Calculated properties

* tetragonal TaMoCo₅Ni in P4/mmm: PET-OMat-S (machine-learned potential) lowest optical phonon frequency at Γ (imaginary shown as negative) 131.2 cm^-1
* monoclinic Sc₂Ge₂S₇ in C2/m: MACE-MPA-0 (machine-learned potential) lowest optical phonon frequency at Γ (imaginary shown as negative) -181.8 cm^-1
* orthorhombic Ti₃Ir in Immm: SevenNet-0 (machine-learned potential) lowest optical phonon frequency at Γ (imaginary shown as negative) 61.64 cm^-1
* cubic HfWMn₄ in F4̄3m: SevenNet-l3i5 (machine-learned potential) lowest optical phonon frequency at Γ (imaginary shown as negative) 105.1 cm^-1
* trigonal Ga₂InNAs₂ in P3m1: PET-OMat-S (machine-learned potential) lowest optical phonon frequency at Γ (imaginary shown as negative) 25.34 cm^-1
* Zr6AuBi2 in P-62m: DFT (r2SCAN) lowest optical phonon frequency at Γ (imaginary shown as negative) 77.28 cm^-1
* rhombohedral NbAs₆O₁₂ in R3̄: SevenNet-l3i5 (machine-learned potential) lowest optical phonon frequency at Γ (imaginary shown as negative) 46.48 cm^-1
* matlockite-type BaFBr in P4/nmm: PET-OMat-S (machine-learned potential) lowest optical phonon frequency at Γ (imaginary shown as negative) 69.82 cm^-1
* trigonal H₂Hg₂O₃ in P3̄m1: DFT (LDA) lowest optical phonon frequency at Γ (imaginary shown as negative) -179.4 cm^-1
* ScPt5Pb2 in I4/mmm: PET-OMAD-S (machine-learned potential) lowest optical phonon frequency at Γ (imaginary shown as negative) 48.05 cm^-1
* Rb3AgH4 in Imm2: PET-OMat-S (machine-learned potential) lowest optical phonon frequency at Γ (imaginary shown as negative) -135.2 cm^-1
* monoclinic BaIn₂O₄ in P2₁/m: SevenNet-0 (machine-learned potential) lowest optical phonon frequency at Γ (imaginary shown as negative) 53.20 cm^-1